With r2SCAN+U, we obtain for MnFeIn2O6 [P-6m2, no. 187] a shear modulus of elasticity of 72 GPa and an elastic modulus (E) of 190 GPa.
With r2SCAN, we obtain for VCo4Be20Al5 [I-4, no. 82] a shear modulus of elasticity of 152.4 GPa and an elastic modulus (E) of 343 GPa.
Calculations on CrTiN [P4/nmm, no. 129] with r2SCAN yield a shear modulus of elasticity of 158 GPa and an elastic modulus (E) of 372 GPa.
Calculations on Co2VO5 [Cc, no. 9] with r2SCAN+U yield a shear modulus of elasticity of 70 GPa and an elastic modulus (E) of 184 GPa.
With r2SCAN, we obtain for weberite calcium pyroantimonate a shear modulus of elasticity of 96 GPa and an elastic modulus (E) of 240 GPa.
With r2SCAN, we obtain for Li4CoFeS4 [Cm, no. 8] a shear modulus of elasticity of 15 GPa and an elastic modulus (E) of 40 GPa.
Calculations on Ir6In2B [Fm-3m] with r2SCAN yield a shear modulus of elasticity of 110 GPa and an elastic modulus (E) of 291 GPa.
Calculations on CdBr2 (cadmium bromide) [Pnnm, no. 58] with r2SCAN+rVV10 yield a shear modulus of elasticity of 13 GPa and an elastic modulus (E) of 34 GPa.
Calculations on LiPN2 [I-42d, no. 122] with r2SCAN+rVV10 yield a shear modulus of elasticity of 107 GPa and an elastic modulus (E) of 258 GPa.
With r2SCAN, we obtain for LaBiO4 [P21/c] a shear modulus of elasticity of 65 GPa and an elastic modulus (E) of 168 GPa.
Calculations on La4Cu4O9 [Pm, no. 6] with r2SCAN+U yield a shear modulus of elasticity of 28 GPa and an elastic modulus (E) of 77 GPa.
With r2SCAN+U, we obtain for FeIn2Al2O6N [P63mc] a shear modulus of elasticity of 86 GPa and an elastic modulus (E) of 225 GPa.
With r2SCAN+rVV10, we obtain for Na2ZnSn [P6_3/mmc, no. 194] a shear modulus of elasticity of 24 GPa and an elastic modulus (E) of 56 GPa.
With r2SCAN, we obtain for SrVN2 [P4/nmm, no. 129] a shear modulus of elasticity of 49 GPa and an elastic modulus (E) of 131 GPa.
Calculations on ReN2 (rhenium dinitride) [P4/mbm, no. 127] with r2SCAN yield a shear modulus of elasticity of 300 GPa and an elastic modulus (E) of 726 GPa.
With r2SCAN, we obtain for Cr2Mn2Ir3Pt [P-4m2, no. 115] a shear modulus of elasticity of 136 GPa and an elastic modulus (E) of 333 GPa.
Calculations on YZrNi2Si2 [P63/mmc] with r2SCAN yield a shear modulus of elasticity of 78 GPa and an elastic modulus (E) of 195 GPa.
Calculations on BaThZr2ON4 [P4/mmm, no. 123] with r2SCAN yield a shear modulus of elasticity of 82 GPa and an elastic modulus (E) of 211 GPa.
Calculations on Co7H [R-3m, no. 166] with r2SCAN yield a shear modulus of elasticity of 104 GPa and an elastic modulus (E) of 267 GPa.
Calculations on CuNiFeSnO5 [Pmn2_1, no. 31] with r2SCAN+U yield a shear modulus of elasticity of 52 GPa and an elastic modulus (E) of 141 GPa.
With r2SCAN, we obtain for MnAl2B6 [R-3m] a shear modulus of elasticity of 116 GPa and an elastic modulus (E) of 288 GPa.
With r2SCAN, we obtain for ordered MgSn0.6Ge0.4P2 [I-4, no. 82] a shear modulus of elasticity of 32 GPa and an elastic modulus (E) of 82 GPa.
Calculations on Ti5Mn7N2 [I-4m2, no. 119] with r2SCAN yield a shear modulus of elasticity of 103 GPa and an elastic modulus (E) of 238 GPa.
With r2SCAN, we obtain for CoGa2Al [Cmcm, no. 63] a shear modulus of elasticity of 59 GPa and an elastic modulus (E) of 152 GPa.